Task: estimate the MS-B86bl result for the Sn_Si defect (8-fold site) in Sr₃Si₅ (P31m) (substitution level 1/15).
Answer: electronic DOS in a window of about ±0.4 eV centered on the Fermi energy 0.296 states/eV per atom

Q: What does r2SCAN give for Sn substituting for Sb in Y2Pt9Sb (P4/mmm) (1 in 4)?
A: The substitution energy E_sub is -0.86 eV.

Q: What does HSE06 give for a (112̄0) slab of ZnLaAsN (R3m) (7.9 Å thin film)?
A: The calculated Eg is 0.00 eV.

Task: estimate the BLYP result for the Zn_Nb defect in Cu3Au-type Ir₃Nb (substitution level 1/8).
Answer: electronic DOS in a window of about ±0.4 eV centered on the Fermi energy 0.561 states/eV per atom

Task: estimate the r2SCAN+SOC result for the Sn_Cu defect in stannite ZnCu₂GeTe₄ (substitution level 1/8) (remark: doubtful: it includes the strain energy of another functional's geometry).
Answer: substitution energy E_sub 1.68 eV

Task: estimate the r2SCAN result for the Zr_V defect in V₂Ag₂MgBaO₈ (P3̄) (16.7% Zr doping).
Answer: lattice parameter along the a axis 5.544 Å, unit-cell parameter c 7.239 Å, average bond length at the dopant site (4 nearest neighbors) 1.959 Å and relative change in volume per atom 1.616 %

Experimentally, ZrO2 (P42/nmc) has a band gap of 5.8 eV (tetragonal).
Q: What does HSE06 give for tetragonal ZrO₂?
A: The calculated largest gap near EF is 5.713 eV and the calculated gap between the highest occupied and lowest unoccupied levels is 5.713 eV.

Q: What does vdW-DF2 give for Al₆RhNi₂Co₂Ru (Pmm2)?
A: The net spin moment is 0.07 μB/atom.

Q: What does HSE06 give for the B_C defect (next to 6 Ti) in Mo₂Ti₂C₃ (R3̄m) (substitution level 1/12) (remark: doubtful: it includes the strain energy of another functional's geometry)?
A: The substitution energy E_sub is 1.32 eV.

Task: estimate the r2SCAN result for Sb substituting for Sn (next to 2 Ge and 2 Si) in Sn2Ge5Si9 (P1) (1 in 4).
Answer: lattice parameter along the a axis 4.012 Å, b lattice parameter 8.899 Å, unit-cell parameter c 10.55 Å, average bond length at the dopant site (4 nearest neighbors) 2.597 Å and relative change in volume per atom -0.159 %

Task: estimate the EAM (force field) result for a (112̄0) slab of Al₂Cu₃Co₂ (R3m) (5.2 Å thin film).
Answer: specific surface energy 1.64 J/m²

Q: What does SevenNet-l3i5+D3(BJ) (machine-learned potential) give for the Ti_Sr⁰ defect in TiZrSr₂O₆ (C2/m) (30-atom supercell, referenced to the pure elements)?
A: The ΔEf is 3.26 eV.

Q: What does SOGGA11 give for a neutral Hf-on-Cu antisite (12-fold site) in Hf3Cu4Si2 (P-62m) (27-atom cell, from the pure elements) (remark: doubtful: it includes the strain energy of another functional's geometry)?
A: The ΔEf is 2.07 eV.

Q: What does LDA give for CaAuIn (Pnma) (remark: doubtful: it includes the strain energy of another functional's geometry)?
A: The formation energy per atom is -0.73 eV atom⁻¹.

Task: estimate the HSEsol result for a sheet of ZrNa₂Cl₆ (R3̄) (1-layer-thick film).
Answer: calculated smallest valence-to-conduction band gap at the same k-point 5.167 eV

Q: What does HSE06 give for a (100) slab of InLa₄Te₃ (I4/mmm) (16.0 Å thin film)?
A: The calculated Eg is 0.00 eV.